Calculated properties

[r²SCAN+rVV10] α-cristobalite SiO2(101) with 4.9 single silanols per nm², reaction O-Zr(C5H5)(NMe2)2* + H → O-Zr(C5H5)(NMe2)* + HNMe2 (ligand's removal by a hydrogen atom; following O-H* + ZrCp(NMe2)3 → O-Zr(C5H5)(NMe2)2* + HNMe2; the grafted Zr is bonded to one O of the surface), 1.63 nm² cell: zero-point energy correction to the transition-state energy relative to the separated reactants = 0.14 eV
[r²SCAN+rVV10] Si(111) with one Br on each top Si atom, etch step (*Si)3SiBr + Br(g) → (*Si)2SiBr2 + *Si• (Br• breaking the Si-Si back bond), 1.15 nm² cell (remark: its electronic state is in doubt; the saddle covers only part of the step; without the halogen atom's spin-orbit coupling): zero-point energy correction to the transition-state energy, relative to the separated reactants = -0.05 eV
[r²SCAN+rVV10] a-Si2N2O, reaction Si-N + HBr → Si-Br + H-N of one molecule with one Si-N bond, at one 1.72 Å bond picked for a low transition state, with the attacked Si bonded to 1 O and 3 N, and the leaving N to 3 Si at angles of 87° and 122° to the bond (remark: a learned potential made the glass; the highest of 2 saddles; the attacked bond doesn't fully break): ZPE correction to the TS energy (relative to the gas-phase molecule and the empty glass) = 0.01 eV
[r²SCAN+rVV10] hydrogenated amorphous silicon carbonitride (SiCN:H) with 39% H (modelled as Si36N22C28H54), reaction Si-CH3 + HCl → Si-Cl + CH4 of one molecule with one Si-CH3 bond, at one 1.87 Å bond picked as typical, with the attacked Si bonded to 4 C, and the leaving C to 3 H and 1 Si at angles of 111°, 111° and 112° to the bond (remark: the glass is a bond-switching model; a higher saddle may lie on the way): ZPE correction to the TS energy (relative to the gas-phase molecule and the empty glass) = 0.00 eV
[r²SCAN+rVV10] NH2/NH-terminated a-Si3N4 (4.3 NH2 nm⁻², 4.3 NH nm⁻²), etch step (*N)3Si(NH2) + HF(g) + NH3(g) → (*N)3SiF + NH3(g) + NH3(g) (HF replacing NH2, with NH3 as the proton's relay), at the Si that starts bonded to N at 1.72, N at 1.75, N at 1.77 and N at 1.77 Å, whose 1.72 Å bond breaks, 1.16 nm² cell (remark: one patch of a glass that a learned potential made; one site of one small amorphous model; the surface is metastable, as it has a lower form): ZPE correction to the transition-state energy relative to the separated reactants = 0.17 eV
[r²SCAN+rVV10] Si32P4O74 model of phosphosilicate glass with one phosphorus atom per eight silicon atoms, reaction P-O + HF → P-F + H-O of one molecule with one P-O bond, at one 1.58 Å bond picked for a low transition state, with the attacked P bonded to 4 O, and the leaving O to 1 P and 1 Si at an angle of 137° to the bond (remark: the glass is a bond-switching model; other bonds change too; the highest of 2 saddles; the H passes by way of another atom; a higher saddle may lie on the way): ZPE correction to the TS energy (relative to the gas-phase molecule and the empty glass) = 0.08 eV
[r²SCAN+rVV10] amorphous Si4O5N2, reaction Si-O + HF → Si-F + H-O of one molecule with one Si-O bond, at one 1.61 Å bond picked as typical, with the attacked Si bonded to 2 O and 2 N, and the leaving O to 2 Si at an angle of 167° to the bond (remark: a learned potential made the glass; other bonds change too; a higher saddle may lie on the way): ZPE correction to the TS energy (relative to the gas-phase molecule and the empty glass) = 0.04 eV
[r²SCAN+rVV10] borophosphosilicate glass with a 3:2:14 molar ratio of boron to phosphorus to silicon (model composition Si28B6P4O75), reaction Si-O + H2O → Si-OH + H-O of one molecule with one Si-O bond, at one 1.64 Å bond picked as typical, with the attacked Si bonded to 4 O, and the leaving O to 2 Si at an angle of 128° to the bond (remark: the glass is a bond-switching model; a higher saddle may lie on the way): ZPE correction to the TS energy (relative to the gas-phase molecule and the empty glass) = 0.03 eV
[r²SCAN+rVV10] a-Hf2Si2O5N2, reaction Hf-O + HF → Hf-F + H-O of one molecule with one Hf-O bond, at one 2.04 Å bond picked for a low transition state, with the attacked Hf bonded to 2 N and 3 O, and the leaving O to 3 Hf at angles of 100° and 143° to the bond (remark: a learned potential made the glass; rough, as the saddle's unstable mode wasn't resolved; the attacked bond doesn't fully break): ZPE correction to the TS energy (relative to the gas-phase molecule and the empty glass) = 0.04 eV
[r²SCAN+rVV10] carbon-doped oxide (SiCOH) with two CH3 for every three Si (amorphous Si27C18O45H54 model), reaction Si-O + HCl → Si-Cl + H-O of one molecule with one Si-O bond, at one 1.62 Å bond picked as typical, with the attacked Si bonded to 4 O, and the leaving O to 2 Si at an angle of 139° to the bond (remark: the glass is a bond-switching model; rough, as the saddle's unstable mode wasn't resolved): ZPE correction to the TS energy (relative to the gas-phase molecule and the empty glass) = 0.10 eV
[r²SCAN+rVV10] monoclinic ZrO2(-111), hydroxylated (4.5 bridging OH per nm²), reaction O-H* + Mo(MeCp)(CO)2(NO) → O-Mo(CO)2(NO)* + MeCpH (Mo(MeCp)(CO)2(NO) = dicarbonyl(methylcyclopentadienyl)(nitrosyl)molybdenum), 1.33 nm² cell: zero-point energy correction to the transition-state energy relative to the separated reactants = -0.11 eV
[r²SCAN+rVV10] silicon-rich hydrogenated amorphous silicon nitride (SiN:H) with 13% H (modelled as Si52N56H16), reaction Si-N + HF → Si-F + H-N of one molecule with one Si-N bond, at one 1.75 Å bond picked as typical, with the attacked Si bonded to 1 H and 3 N, and the leaving N to 3 Si at angles of 108° and 125° to the bond (remark: the glass is a bond-switching model; the attacked bond doesn't fully break): ZPE correction to the TS energy (relative to the gas-phase molecule and the empty glass) = 0.03 eV, change in zero-point energy on reaction (from the free molecule and the empty glass) = 0.13 eV
[r²SCAN+rVV10] organosilicate glass (SiCOH) with one methyl group to each Si (modelled as Si22C22O33H66), reaction Si-O + HBr → Si-Br + H-O of one molecule with one Si-O bond, at one 1.64 Å bond picked for a low transition state, with the attacked Si bonded to O at 1.62, O at 1.64, O at 1.65 and C at 1.84 Å, and the leaving O to 2 Si at an angle of 127° to the bond (remark: the glass is a bond-switching model; rough, as the saddle's unstable mode wasn't resolved): ZPE correction to the TS energy (relative to the gas-phase molecule and the empty glass) = 0.12 eV
[r²SCAN+rVV10] amorphous Al2O3, reaction Al-O + NH3 → Al-NH2 + H-O of one molecule with one Al-O bond, at one 1.82 Å bond picked as typical, with the attacked Al bonded to 5 O, and the leaving O to 3 Al at angles of 118° and 132° to the bond (remark: a learned potential made the glass; other bonds change too; the attacked bond doesn't fully break): ZPE correction to the TS energy (relative to the gas-phase molecule and the empty glass) = 0.06 eV, change in zero-point energy on reaction (from the free molecule and the empty glass) = 0.18 eV
[r²SCAN+rVV10] a-As2Se3, reaction As-As + H2O → As-OH + H-As of one molecule with one As-As bond, at one 2.55 Å bond picked as typical, with the attacked As bonded to 2 Se and 1 As, and the leaving As to 2 Se and 1 As at angles of 101° and 103° to the bond (remark: a learned potential made the glass; the attacked bond doesn't fully break): ZPE correction to the TS energy (relative to the gas-phase molecule and the empty glass) = -0.07 eV, change in zero-point energy on reaction (from the free molecule and the empty glass) = -0.02 eV
[r²SCAN+rVV10] amorphous SiBCN containing 8 atomic percent hydrogen (modeled as Si28B24N54C8H10), reaction B-N + HF → B-F + H-N of one molecule with one B-N bond, at one 1.51 Å bond picked as typical, with the attacked B bonded to 2 N and 1 C, and the leaving N to 1 B and 2 Si at angles of 124° and 140° to the bond (remark: the glass is a bond-switching model; this glass's gap and easiest reactions may be those of defects; the attacked bond doesn't fully break): ZPE correction to the TS energy (relative to the gas-phase molecule and the empty glass) = -0.03 eV, change in zero-point energy on reaction (from the free molecule and the empty glass) = 0.12 eV
[r²SCAN+rVV10] amorphous AlN, reaction Al-N + H2 → Al-H + H-N of one molecule with one Al-N bond, at one 1.79 Å bond picked for a low product, with the attacked Al bonded to 4 N, and the leaving N to 3 Al at angles of 107° and 136° to the bond (remark: a learned potential made the glass; the attacked bond doesn't fully break): ZPE correction to the TS energy (relative to the gas-phase molecule and the empty glass) = 0.21 eV
[r²SCAN+rVV10] amorphous SiO2 with one OH group to six Si (modelled as Si36O75H6), reaction Si-OH + HCl → Si-Cl + H2O of one molecule with one Si-OH bond, at one 1.62 Å bond picked as typical, with the attacked Si bonded to 4 O, and the leaving O to 1 H and 1 Si at an angle of 114° to the bond (remark: the glass is a bond-switching model; the highest of 2 saddles): ZPE correction to the TS energy (relative to the gas-phase molecule and the empty glass) = 0.15 eV
[r²SCAN+rVV10] clean W(110), reaction RuO4 → RuO3* + O* (dissociative adsorption), 1.13 nm² cell (remark: a structure isn't fully relaxed; other bonds change too; the saddle covers only a later part of the step): zero-point energy correction to the transition-state energy relative to the separated reactants = -0.05 eV
[r²SCAN+rVV10] a-Ta2O5, reaction Ta-O + H2O → Ta-OH + H-O of one molecule with one Ta-O bond, at one 2.05 Å bond picked as typical, with the attacked Ta bonded to 6 O, and the leaving O to 3 Ta at angles of 108° and 124° to the bond (remark: a learned potential made the glass; other bonds change too; rough, as the saddle's unstable mode wasn't resolved; the attacked bond doesn't fully break; a higher saddle may lie on the way): ZPE correction to the TS energy (relative to the gas-phase molecule and the empty glass) = 0.07 eV
[r²SCAN+rVV10] clean Ru(0001), reaction C6H6N* + H2 → aniline + H* at a full inhibitor layer of aniline (bound by aniline → C6H6N* + ½ H2; 1.9 per nm²), 1.57 nm² cell: zero-point energy correction to the transition-state energy relative to the separated reactants = 0.05 eV
[r²SCAN+rVV10] clean Si(001)-2×1, with one Sn atom in the nearest like top site that isn't bonded to the site, reaction PH3(g) → PH2* + H* (dissociative adsorption) at the two atoms of one dimer (bare Si and bare Si), 2.36 nm² cell: zero-point energy correction to the transition-state energy relative to the separated reactants = 0.00 eV, change in zero-point energy from the separated reactants to the product = 0.06 eV
[r²SCAN+rVV10] GaN(0001), with OH on three in four of the top Ga atoms and H2O on the rest, etch step *Ga + *OH + HF(g) + H2O(g) → *Ga-F + H2O(g) + H2O(g) (HF turning OH into H2O, with H2O as the proton's relay), 1.05 nm² cell (remark: the polar slab has an unscreened field; the surface is metastable, as it has a lower form): zero-point energy correction to the transition-state energy, relative to the separated reactants = 0.20 eV, ΔZPE of reaction (separated reactants → separated products) = 0.02 eV